Relaxed structures from a DFT study of BH2 adsorbed on Mo(321) precovered with 16.2 B per nm²

They can include metastable forms and reference structures, such as a clean host or a free molecule. Learned potentials proposed many of the starting structures, and made any amorphous part.

A slab (B19H2Mo66), relaxed in rev-vdW-DF2 with the first 30 atoms held:
87
Lattice="9.9571 0 0 -1.9914 11.1768 0 0 0 25" pbc="T T F"
Mo 0 0 6
Mo 7.966 1.863 6
Mo 5.974 3.726 6
Mo 3.983 5.588 6
Mo 1.991 7.451 6
Mo 0 9.314 6
Mo 2.987 0.532 6.841
Mo 0.996 2.395 6.841
Mo 8.961 4.258 6.841
Mo 6.97 6.121 6.841
Mo 4.978 7.983 6.841
Mo 2.987 9.846 6.841
Mo 5.974 1.065 7.683
Mo 3.983 2.927 7.683
Mo 1.991 4.79 7.683
Mo 0 6.653 7.683
Mo 7.966 8.516 7.683
Mo 5.974 10.379 7.683
Mo 8.961 1.597 8.525
Mo 6.97 3.46 8.525
Mo 4.978 5.322 8.525
Mo 2.987 7.185 8.525
Mo 0.996 9.048 8.525
Mo -0.996 10.911 8.525
Mo 3.983 0.266 9.366
Mo 1.991 2.129 9.366
Mo 0 3.992 9.366
Mo 7.966 5.854 9.366
Mo 5.974 7.717 9.366
Mo 3.983 9.58 9.366
Mo 6.962 0.806 10.194
Mo 4.986 2.652 10.198
Mo 2.978 4.504 10.161
Mo 1.003 6.37 10.195
Mo -0.975 8.253 10.209
Mo 6.995 10.134 10.225
Mo 5.991 5.062 11.004
Mo 4.016 6.933 10.997
Mo 0 1.323 11.074
Mo 7.956 3.175 11.053
Mo 2.019 8.784 11.09
Mo 0.018 10.608 11.127
Mo 2.987 1.815 11.853
Mo -0.988 5.55 11.89
Mo 7.058 7.484 11.872
Mo 5.008 9.352 11.881
Mo 2.99 11.168 11.938
Mo 1.014 3.666 12.033
Mo 2.061 6.048 12.612
Mo 3.961 4.229 12.66
Mo 7.952 0.465 12.753
Mo 5.942 2.378 12.803
Mo 0.074 7.813 12.788
Mo 8.072 9.724 12.823
Mo 5.029 6.82 13.412
Mo 8.658 2.998 13.548
Mo 6.726 4.915 13.474
Mo 0.784 1.119 13.621
Mo 2.977 8.435 13.627
Mo 0.949 10.371 13.79
Mo 3.669 1.731 14.344
Mo -0.07 5.234 14.346
Mo 5.839 9.157 14.353
Mo 3.712 11.042 14.387
B 0.698 3.161 14.485
Mo 7.869 7.139 14.5
B 3.355 6.396 14.747
B 8.864 1.225 14.826
B 7.242 1.627 14.821
B 5.043 3.592 14.79
Mo 2.526 4.282 14.83
B 4.573 5.201 14.759
B 1.678 6.775 14.841
B 7.358 10.805 14.837
B 1.179 8.464 14.884
B -0.486 8.815 14.868
B 6.817 3.329 15.123
B -0.907 10.497 15.144
B 7.74 0.032 15.177
B 5.656 2.07 15.202
B 0.074 7.248 15.194
B 1.827 2.235 15.342
B 7.874 9.255 15.27
B 2.135 0.592 15.385
B 7.895 4.739 15.457
H 8.993 4.546 16.043
H 7.326 5.765 15.996

A slab (B19H2Mo66), relaxed in rev-vdW-DF2 with the first 30 atoms held:
87
Lattice="9.9571 0 0 -1.9914 11.1768 0 0 0 25" pbc="T T F"
Mo 0 0 6
Mo 7.966 1.863 6
Mo 5.974 3.726 6
Mo 3.983 5.588 6
Mo 1.991 7.451 6
Mo 0 9.314 6
Mo 2.987 0.532 6.841
Mo 0.996 2.395 6.841
Mo 8.961 4.258 6.841
Mo 6.97 6.121 6.841
Mo 4.978 7.983 6.841
Mo 2.987 9.846 6.841
Mo 5.974 1.065 7.683
Mo 3.983 2.927 7.683
Mo 1.991 4.79 7.683
Mo 0 6.653 7.683
Mo 7.966 8.516 7.683
Mo 5.974 10.379 7.683
Mo 8.961 1.597 8.525
Mo 6.97 3.46 8.525
Mo 4.978 5.322 8.525
Mo 2.987 7.185 8.525
Mo 0.996 9.048 8.525
Mo -0.996 10.911 8.525
Mo 3.983 0.266 9.366
Mo 1.991 2.129 9.366
Mo 0 3.992 9.366
Mo 7.966 5.854 9.366
Mo 5.974 7.717 9.366
Mo 3.983 9.58 9.366
Mo 6.964 0.801 10.194
Mo 4.986 2.665 10.196
Mo 2.984 4.502 10.183
Mo 0.989 6.366 10.174
Mo -0.972 8.254 10.2
Mo 6.99 10.129 10.22
Mo 6.007 5.039 11.05
Mo 4.016 6.928 10.959
Mo 0.003 1.327 11.076
Mo 7.952 3.172 11.076
Mo 2.023 8.775 11.073
Mo 0.01 10.632 11.105
Mo 2.988 1.837 11.853
Mo 8.963 5.542 11.911
Mo 7.068 7.474 11.859
Mo 5.019 9.346 11.9
Mo 2.981 11.158 11.913
Mo 1.006 3.658 12.015
Mo 2.042 6.035 12.605
Mo 3.995 4.267 12.727
Mo 0.095 7.865 12.72
Mo 7.954 0.449 12.752
Mo 5.917 2.353 12.776
Mo 8.084 9.748 12.808
Mo 4.998 6.815 13.353
Mo 0.755 1.156 13.638
Mo 8.613 2.998 13.62
Mo 2.964 8.438 13.579
Mo 6.766 4.923 13.713
Mo 0.945 10.413 13.757
Mo 3.625 1.763 14.345
Mo -0.041 5.28 14.285
Mo 7.882 7.247 14.396
Mo 5.812 9.09 14.423
Mo 3.693 10.979 14.366
B 0.615 3.197 14.61
B 3.3 6.355 14.64
B 7.195 1.532 14.806
B 5.062 3.563 14.806
B 1.662 6.819 14.806
B -0.473 8.865 14.811
B 7.338 10.797 14.806
B 8.832 1.199 14.851
B 6.753 3.136 14.9
Mo 2.504 4.286 14.872
B 4.646 5.255 14.887
B 1.187 8.505 14.853
B 0.063 7.28 15.134
B -0.915 10.528 15.133
B 5.594 1.969 15.167
B 5.729 11.155 15.185
B 7.902 9.289 15.258
B 2.117 0.607 15.385
B 1.799 2.253 15.366
B 5.909 6.515 15.433
H 7.127 5.91 15.559
H 5.554 6.667 16.576

A slab (B19H2Mo66), relaxed in rev-vdW-DF2 with the first 30 atoms held:
87
Lattice="9.9571 0 0 -1.9914 11.1768 0 0 0 25" pbc="T T F"
Mo 0 0 6
Mo 7.966 1.863 6
Mo 5.974 3.726 6
Mo 3.983 5.588 6
Mo 1.991 7.451 6
Mo 0 9.314 6
Mo 2.987 0.532 6.841
Mo 0.996 2.395 6.841
Mo 8.961 4.258 6.841
Mo 6.97 6.121 6.841
Mo 4.978 7.983 6.841
Mo 2.987 9.846 6.841
Mo 5.974 1.065 7.683
Mo 3.983 2.927 7.683
Mo 1.991 4.79 7.683
Mo 0 6.653 7.683
Mo 7.966 8.516 7.683
Mo 5.974 10.379 7.683
Mo 8.961 1.597 8.525
Mo 6.97 3.46 8.525
Mo 4.978 5.322 8.525
Mo 2.987 7.185 8.525
Mo 0.996 9.048 8.525
Mo -0.996 10.911 8.525
Mo 3.983 0.266 9.366
Mo 1.991 2.129 9.366
Mo 0 3.992 9.366
Mo 7.966 5.854 9.366
Mo 5.974 7.717 9.366
Mo 3.983 9.58 9.366
Mo 6.956 0.807 10.193
Mo 4.983 2.649 10.19
Mo 2.981 4.5 10.175
Mo 1.002 6.378 10.187
Mo -0.972 8.255 10.212
Mo 6.988 10.131 10.206
Mo 6.008 5.05 11.048
Mo 4.027 6.925 10.997
Mo 0.006 1.329 11.066
Mo 7.952 3.176 11.056
Mo 2.025 8.777 11.088
Mo 0.018 10.627 11.089
Mo 2.986 1.821 11.861
Mo -0.989 5.55 11.904
Mo 7.052 7.491 11.86
Mo 5.001 9.359 11.885
Mo 2.986 11.15 11.946
Mo 1.003 3.648 11.996
Mo 2.037 6.027 12.62
Mo 7.979 0.47 12.728
Mo 3.969 4.237 12.681
Mo 5.923 2.376 12.767
Mo 0.102 7.868 12.751
Mo 8.083 9.767 12.787
Mo 5.044 6.793 13.422
Mo 0.788 1.151 13.624
Mo 8.627 3.018 13.594
Mo 6.78 4.95 13.635
Mo 3.001 8.359 13.653
Mo 0.938 10.403 13.769
Mo 3.649 1.75 14.347
Mo -0.043 5.268 14.29
Mo 5.853 9.165 14.347
Mo 7.921 7.242 14.354
Mo 3.693 11.014 14.446
B 0.591 3.169 14.654
B 3.348 6.329 14.738
B 8.874 1.235 14.831
B 7.229 1.571 14.786
B 5.096 3.571 14.793
B 4.584 5.171 14.783
B 1.664 6.713 14.841
B -0.484 8.835 14.826
B 7.374 10.825 14.797
B 6.784 3.181 14.88
Mo 2.489 4.257 14.853
B 1.209 8.472 15.002
B -0.902 10.514 15.135
B 7.763 0.025 15.153
B 5.631 2 15.169
B 0.066 7.246 15.194
B 7.888 9.281 15.243
H 3.627 9.301 15.306
B 2.12 0.604 15.393
B 1.813 2.238 15.387
B 2.266 9.682 15.554
H 2.218 9.776 16.755

A slab (B19H2Mo66), relaxed in rev-vdW-DF2 with the first 30 atoms held:
87
Lattice="9.9571 0 0 -1.9914 11.1768 0 0 0 25" pbc="T T F"
Mo 0 0 6
Mo 7.966 1.863 6
Mo 5.974 3.726 6
Mo 3.983 5.588 6
Mo 1.991 7.451 6
Mo 0 9.314 6
Mo 2.987 0.532 6.841
Mo 0.996 2.395 6.841
Mo 8.961 4.258 6.841
Mo 6.97 6.121 6.841
Mo 4.978 7.983 6.841
Mo 2.987 9.846 6.841
Mo 5.974 1.065 7.683
Mo 3.983 2.927 7.683
Mo 1.991 4.79 7.683
Mo 0 6.653 7.683
Mo 7.966 8.516 7.683
Mo 5.974 10.379 7.683
Mo 8.961 1.597 8.525
Mo 6.97 3.46 8.525
Mo 4.978 5.322 8.525
Mo 2.987 7.185 8.525
Mo 0.996 9.048 8.525
Mo -0.996 10.911 8.525
Mo 3.983 0.266 9.366
Mo 1.991 2.129 9.366
Mo 0 3.992 9.366
Mo 7.966 5.854 9.366
Mo 5.974 7.717 9.366
Mo 3.983 9.58 9.366
Mo 6.959 0.811 10.19
Mo 4.986 2.659 10.197
Mo 2.97 4.5 10.164
Mo 0.999 6.365 10.193
Mo -0.975 8.248 10.206
Mo 6.994 10.127 10.221
Mo 5.993 5.053 11.013
Mo 4.017 6.93 10.995
Mo -0.001 1.329 11.073
Mo 7.951 3.179 11.07
Mo 2.021 8.784 11.077
Mo 0.016 10.616 11.112
Mo 2.985 1.821 11.847
Mo 8.971 5.529 11.908
Mo 7.056 7.474 11.879
Mo 5.007 9.352 11.871
Mo 2.989 11.17 11.925
Mo 1.013 3.658 12.022
Mo 2.055 6.05 12.614
Mo 7.964 0.453 12.744
Mo 3.964 4.234 12.672
Mo 5.951 2.38 12.803
Mo 0.073 7.842 12.753
Mo 8.074 9.748 12.805
Mo 5.006 6.826 13.409
Mo 0.775 1.132 13.622
Mo 8.626 3.024 13.622
Mo 6.654 4.966 13.632
Mo 2.978 8.441 13.603
Mo 0.951 10.385 13.768
Mo 3.652 1.735 14.334
Mo -0.032 5.25 14.329
Mo 5.848 9.153 14.34
Mo 7.918 7.202 14.416
Mo 3.705 11.012 14.375
B 0.645 3.145 14.575
B 8.851 1.218 14.825
B 7.207 1.561 14.788
B 5.035 3.562 14.787
Mo 2.486 4.283 14.838
B 4.556 5.18 14.763
B 3.352 6.383 14.75
B 1.69 6.79 14.836
B -0.462 8.843 14.841
B 7.361 10.808 14.833
B 1.2 8.484 14.874
B 6.797 3.217 15.031
B -0.903 10.512 15.141
B 7.739 0.006 15.175
B 5.621 2.013 15.198
B 0.087 7.265 15.168
B 7.892 9.261 15.259
B 2.136 0.594 15.385
B 1.829 2.236 15.359
H 7.158 5.569 15.419
B 7.993 4.477 15.456
H 8.334 4.426 16.612

A slab (B19H2Mo66), relaxed in rev-vdW-DF2 with the first 30 atoms held:
87
Lattice="9.9571 0 0 -1.9914 11.1768 0 0 0 25" pbc="T T F"
Mo 0 0 6
Mo 7.966 1.863 6
Mo 5.974 3.726 6
Mo 3.983 5.588 6
Mo 1.991 7.451 6
Mo 0 9.314 6
Mo 2.987 0.532 6.841
Mo 0.996 2.395 6.841
Mo 8.961 4.258 6.841
Mo 6.97 6.121 6.841
Mo 4.978 7.983 6.841
Mo 2.987 9.846 6.841
Mo 5.974 1.065 7.683
Mo 3.983 2.927 7.683
Mo 1.991 4.79 7.683
Mo 0 6.653 7.683
Mo 7.966 8.516 7.683
Mo 5.974 10.379 7.683
Mo 8.961 1.597 8.525
Mo 6.97 3.46 8.525
Mo 4.978 5.322 8.525
Mo 2.987 7.185 8.525
Mo 0.996 9.048 8.525
Mo -0.996 10.911 8.525
Mo 3.983 0.266 9.366
Mo 1.991 2.129 9.366
Mo 0 3.992 9.366
Mo 7.966 5.854 9.366
Mo 5.974 7.717 9.366
Mo 3.983 9.58 9.366
Mo 6.958 0.811 10.188
Mo 4.986 2.662 10.184
Mo 2.987 4.502 10.171
Mo 1 6.372 10.196
Mo -0.976 8.249 10.207
Mo 6.989 10.131 10.216
Mo 4.028 6.939 10.986
Mo 0.002 1.327 11.067
Mo 7.96 3.17 11.079
Mo 6.017 5.053 11.054
Mo 2.017 8.778 11.078
Mo 0.011 10.618 11.115
Mo 2.977 1.831 11.856
Mo -0.979 5.531 11.921
Mo 7.064 7.484 11.862
Mo 4.996 9.357 11.868
Mo 2.971 11.16 11.92
Mo 1.016 3.649 12.052
Mo 2.054 6.036 12.613
Mo 7.939 0.458 12.746
Mo 4.005 4.282 12.654
Mo 5.897 2.375 12.763
Mo 0.078 7.855 12.765
Mo 8.055 9.763 12.791
Mo 5.046 6.815 13.406
Mo 0.736 1.127 13.622
Mo 8.582 2.999 13.615
Mo 2.977 8.438 13.592
Mo 6.778 4.963 13.667
Mo 0.919 10.408 13.774
Mo 3.564 1.802 14.345
Mo -0.049 5.281 14.332
Mo 5.839 9.146 14.331
B 0.666 3.193 14.438
Mo 7.92 7.24 14.368
Mo 3.658 11.012 14.366
B 3.341 6.38 14.688
B 8.814 1.202 14.836
B 7.175 1.553 14.812
B 5.047 3.591 14.807
B 4.58 5.215 14.798
B 1.677 6.859 14.764
B 7.334 10.808 14.84
B 6.732 3.168 14.889
Mo 2.576 4.229 14.896
B 1.197 8.522 14.88
B -0.465 8.863 14.867
B 5.561 1.99 15.135
B 0.085 7.283 15.197
B -0.923 10.522 15.16
B 5.707 11.168 15.172
B 7.88 9.272 15.261
B 2.105 0.598 15.423
B 1.733 2.225 15.524
B 0.883 3.601 16.222
H 1.734 4.46 16.648
H -0.05 3.505 16.968
